Computed values

* clean monoclinic HfO2(-111) surface, recoil ejection of Hf from the surface, Hf atom 0.91 Å below the topmost atom, with 6 Hf-O bonds to the surface, 17.38 eV recoil along the outward surface normal, 1.31 nm² cell, 0 K, single trajectory: r2SCAN molecular dynamics kinetic energy of the Hf along the normal (at 143.48 fs) 1.46 eV, kinetic energy of the Hf along the normal (at 187.42 fs) 0.79 eV, kinetic energy of the Hf along the normal (at 246.3 fs) 0.54 eV